Computed values

Task: estimate the LDA on r2SCAN+rVV10 geometries result for a ferroelectric Pca2_1 Hf0.5Zr0.5O2(001) film sandwiched between Ti-terminated TiN(111) electrodes under short-circuit conditions (8 cation planes thick, ordered alloy, rock-salt TiN strained to fit the film, abrupt single-domain model, polarization counted from cubic fluorite, with La in place of all the outermost cations and 1/2 O removed for each outermost cation at its top interface) (remark: not checked against measurements).
Answer: [E(P↑) − E(P↓)]/A -0.22 J/m²

Q: What does r2SCAN+rVV10 give for a ferroelectric Pca2_1 Hf0.5Zr0.5O2(001) film sandwiched between O-terminated IrO2(100) electrodes under short-circuit conditions (8 cation planes thick, ordered alloy, rutile IrO2 strained to fit the film, abrupt single-domain model, polarization counted from cubic fluorite, with 1/2 O removed for each outermost cation at its top interface, polarized toward the top interface, at the interface that the polarization points away from) (remark: not checked against measurements; an electrode reconstructed; the film became distorted at an interface; the film reconstructed here)?
A: The areal density of O(film)–Ir(electrode) contacts is 7.6 per nm², the d_min(O_film–Ir_electrode) is 1.87 Å, the interatomic distance averaged over O(film)···Ir(electrode) contacts is 1.95 Å, the areal density of Zr(film)–O(electrode) contacts is 5.0 per nm², the d_min(Zr_film–O_electrode) is 2.13 Å and the interatomic distance averaged over Zr(film)···O(electrode) contacts is 2.36 Å.

Q: What does r2SCAN ΔSCF on r2SCAN+rVV10 geometries give for a Ta atom (in C12H29N3Ta; bonded to 3 N, and to N of the surface) of the adsorbed product of the step N-H* + Ta(NtBu)(NEt2)3 → N-Ta(NtBu)(NEt2)2* + HNEt2 on (0001) surface of β-Si3N4 with NH2 and NH coverages of 6.0 and 6.0 nm⁻² (coverage = 0.67/nm2) (remark: its lab check passed, but had no case like this; its calibration, in a metal, may not carry over; the product may have lower forms; less sure for a transition metal in a compound)?
A: The Ta 4f7/2 core-level binding energy (CLBE, from the surface's pre-adsorption vacuum level, aligned to one measured peak) is 28.27 eV.

Q: What does r2SCAN meta-GGA give for zinc blende AlN co-doped with 4.17% Be and 4.17% Ge on the cation sites (fully relaxed, single Al44Be2Ge2N48 SQS) (remark: not checked against measurements)?
A: The lattice parameter a is 4.360 Å.

Q: What does r2SCAN meta-GGA give for wurtzite GaN with Mg on 8.33% of the cation sites and Hf on 8.33% of the cation sites ((0001) film at -2% biaxial strain, one quasi-random Ga40Mg4Hf4N48 cell, uniform polarization reversal through the layered hexagonal structure) (remark: the same calculation in r2SCAN+rVV10 missed its lab check; real films switch at far lower fields)?
A: The intrinsic Ec from the steepest slope of the path (forward) is 42.4 MV/cm and the ideal coercive field from the steepest point of the switching energy profile, backward is 42.3 MV/cm.

Task: estimate the LAK on r2SCAN geometries result for a Zn atom (neighbours O at 1.92, 1.94, 1.95 and 1.98 Å; nearest metal Zn at 2.90 Å; 4.97 Å from the defect) at an O vacancy holding one H (charge 0; as H on metal; the missing O was bonded to 1 Ga and 2 Zn; nearest metals Zn at 1.6 Å, Ga at 1.9 Å, Zn at 1.9 Å, Zn at 3.1 Å and Zn at 3.5 Å) in a-Ga-Zn-O (cation ratio Ga:Zn = 1:5) (remark: a learned potential made the glass; it may ionize in a larger cell; this form is never the stable one in HSE06).
Answer: local s spin magnetization inside the PAW sphere 0.003 electrons, p-orbital spin population in the atom's PAW sphere 0.004 electrons and d-orbital spin population in the atom's PAW sphere 0.003 electrons

Task: estimate the HSE06-D3(BJ)//r2SCAN+rVV10 result for a neutral As atom on P's site in clean (110) face of InP (periodic surface cell, 1.47 nm²) (remark: r2SCAN+rVV10 missed its lab check).
Answer: E(top layer) − E(layer 6) -0.21 eV, energy change on moving the atom from the sixth layer to the second layer 0.00 eV, E_seg(6→3), negative = favourable -0.03 eV and layer-6-to-layer-4 segregation energy, negative values favour segregation 0.00 eV

Q: What does PBEsol on HSE06 geometries give for Zr-site Y in monoclinic zirconium dioxide (charge +1, spin 1, about C1 symmetry, nucleus: Zr with 7 O at 2.09 to 2.17 Å, 2.17 Å from the atom with the most spin) (remark: a lower, rearranged state exists)?
A: The net spin within the atom's Voronoi cell is -0.024 electrons.

Task: estimate the HSE06 hybrid DFT result for Pt on Ga's site in zinc-blende GaAs in F-43m (charge +1, spin 1, about Cs symmetry, nucleus: As with 4 Ga at 2.45 to 2.46 Å, 6.2 Å from the atom with the most spin, mean of 2 alike, the lower in isotropic coupling's size of 2 such) (remark: the ground state is unsure; sensitive to the k-mesh; the isotropic part lacks core polarization; in a test radical the isotropic part was over 25% off the all-electron value).
Answer: ⁷⁵As hyperfine principal component A1 (ordered by increasing magnitude) 4.28 MHz, ⁷⁵As hyperfine principal component A2 (ordered by magnitude) 4.77 MHz and arsenic-75 hyperfine tensor eigenvalue with the largest absolute value 26.7 MHz

Task: estimate the RPBE on rescaled r2SCAN geometries result for C interstitial migration in MoP (molybdenum phosphide) in #187 (remark: not checked against measurements).
Answer: energy barrier to diffusion parallel to the (001) plane uncorrected for zero-point vibrations 1.07 eV and activation energy for migration in the (001) plane including r2SCAN zero-point energy 1.07 eV

Q: What does rev-vdW-DF2 give for the reaction Si3H8* → SiH3SiHSiH3* + H* on Si-terminated PtSi(011) (axes b < a < c) precovered with 3.8 CH3 per nm² (1.58 nm² cell)?
A: The length of the breaking Si-H bond in the transition state is 1.64 Å, the ν‡ (magnitude of the imaginary frequency, fixed slab) is 202 1/cm, the Q_ads^TS (Bader, net) is -0.21 e and the ZPE(TS) − ZPE(reactant state) is -0.07 eV.

Q: What does rev-vdW-DF2 give for 4L WSe2 (AbA-CaC-BcB-CbC) (stacking sequence read from the bottom up, capital letters denote anions) (remark: not checked against measurements; sensitive to the choice of valence shells)?
A: The interlayer binding energy Eb per interface is 22.66 meV/Å².

Q: What does r2SCAN+rVV10 give for a CuInP2S6-type AgAlP2Se6 monolayer (upward-pointing dipole, relaxed from a polar starting structure) (remark: not checked against measurements; it has no polar well)?
A: The Ag–Se interatomic distance around Ag with 6 nearest neighbours is 2.86 Å and the Al–Se interatomic distance around Al with 6 nearest neighbours is 2.58 Å.

Q: What does DFT-LDA give for the bilayer with ZrSe2 below and SnSSe above, AbC BaC stacking, SnSSe layered Se-Sn-S from the bottom (stacking written from the bottom layer up, anion sites capitalized, lattice mismatch fully accommodated by strain) (remark: not checked against measurements; rough, as the gap is nearly or fully closed)?
A: The stacking energy ΔE_stack relative to the AbC AcB registry is 30.05 meV per unit cell, the vertical distance between the nearest atomic planes of adjacent layers is 2.972 Å, the electrostatic potential step Δφ across the slab (vacuum above minus below) is -350.8 mV, the in-plane rigid-layer mode frequency is 11.3 1/cm and the layer-breathing mode (LBM) frequency for rigid layers is 32.3 1/cm.

Task: estimate the HSE06 hybrid DFT result for W at a substitutional site in Si (silicon) (charge -1, spin 1/2, about D2d symmetry, nucleus: W with 4 Si at 2.41 Å, part of the defect and with the most spin).
Answer: net spin within the atom's Voronoi cell 0.893 electrons, integrated s spin density inside the atomic PAW sphere 0.069 electrons, p-orbital spin population in the atom's PAW sphere -0.001 electrons and d-orbital spin population in the atom's PAW sphere 0.695 electrons

Task: estimate the RPBE on r2SCAN geometries result for Li migration by the interstitial mechanism in Hf in P63/mmc (remark: not checked against measurements).
Answer: solution energy at the highest saddle point, relative to bulk Li 2.99 eV

Task: estimate the r2SCAN-D4//ωB97X-D3(BJ) result for the gas-phase ligand exchange SiBr4 + BCl3 → SiBr3Cl + BBrCl2 (remark: not checked against measurements).
Answer: ΔHr(T = 298 K) 5.3 kJ/mol

Q: What does GGA-PBEsol give for Mn_4 cluster on TiN(111) with F at 100% of the next-layer N sites (unreacted with the surface) (remark: the same calculation in r2SCAN+rVV10 missed its lab check; rests on an intact structure that is metastable against reacting with the surface; an idealized termination)?
A: The energy change on going from the flat-lying to the heaped or upright form is -0.67 eV.

Task: estimate the HSE06 ΔSCF on r2SCAN geometries result for a Sb monovacancy in GaSb (gallium antimonide) (charge -1, atom: Ga with 3 Sb at 2.71 to 2.96 Å and 1 Ga at 2.84 Å, 2.1 Å from the defect) (remark: such values missed their lab check, which had only other elements; metastable, as the same atoms form a lower defect; one k-point can split like atoms by about 0.3 eV).
Answer: Ga 2p XPS chemical shift relative to the defect-free host -0.22 eV

Q: What does LAK on r2SCAN geometries give for a Ga atom (bonded to 6 O at 1.86 to 2.17 Å) in a-In-Ga-O (cation ratio In:Ga = 2:1) (defect-free, melt-quenched sample 8) (remark: such values missed their lab check; a learned potential made the glass)?
A: The NQCC C_Q for Ga-71 is -26.7 MHz.

Q: What does r2SCAN meta-GGA give for Pt-site Na in PtAl2 (platinum dialuminide) in #225 (element-rich limits at μi = μi(pure element) or where a vacancy formation energy reaches zero, other compounds neglected) (remark: not checked against measurements)?
A: The solution energy of Na under Pt-rich conditions, relative to bulk Na is 4.63 eV and the solution energy of Na under Al-rich conditions, relative to bulk Na is 1.73 eV.

Task: estimate the GGA-PBEsol result for the band of the umbrella of CH3 bonded to Si (one mode per cell) at the reacting site after the step SiH3CH3(g) → SiH2CH3* + H* (at the two atoms of one dimer (bare Si and bare Si)) on bare Si0.5Ge0.5(001)-2×1 (supercell cross-section 2.5 nm²) (remark: not checked against measurements; the product may have lower forms).
Answer: IIR per cell (E ⊥ surface) 1.0 km/mol

Q: What does r2SCAN meta-GGA give for P migration by the interstitial mechanism in MoN in Pnma (at rest P takes a site of N and pushes that atom out, at the highest saddle for diffusion in three dimensions, P next to 1 N, host Mo displaced off the lattice sites)?
A: The QTAIM atomic charge q(P) is 0.50 e and the Bader atomic volume of phosphorus is 10.7 Å^3.

Task: estimate the DD-r2SCAN result for Ti-site Au in rutile (titania) (total magnetic moment 0 μB for q = +1 and 1 μB for q = 0) (remark: one charge is never the lowest (negative U); depends on the cell's size; a lower state was found).
Answer: (1+/0) donor level above the valence band 1.77 eV and (1+/0) donor level below the conduction band 1.71 eV